Formula	Space group	System	Method	Remark	Substitution energy [eV]
Ti3NbN	R-3m	W substituting for Nb, 1 in 7	GGA-PBEsol	-	0.21
In3Se2S	C2/m	I substituting for S, 1 in 6	PET-OMat-S (machine-learned potential)	doubtful: it includes the strain energy of another functional's geometry	0.53
Zr3Zn3N	#227	substitutional Cd on the Zr site, 1/12 substitution	MACE-MPA-0 (machine-learned potential)	-	1.85
URuSn	#157	substitutional Al on the Sn site, 1/9 substitution	GGA-PBEsol	-	-0.16
Pb6S4SeTe	#8	substitutional P on the S site (site 4 of 4), 1/12 substitution	DFT-LDA	doubtful: it includes the strain energy of another functional's geometry	2.17
Sr2Bi2O7	#74	substitutional Ba on the Sr site (site 1 of 2), 1/8 substitution	r2SCAN meta-GGA	-	0.50
MnFe5Ge3	#162	substitutional Mo on the Mn site (8-fold site), 1/4 substitution	r2SCAN meta-GGA	doubtful	0.09
SnHgS2	#156	substitutional Br on the S site (site 1 of 2), 1/18 substitution	r2SCAN meta-GGA	-	0.20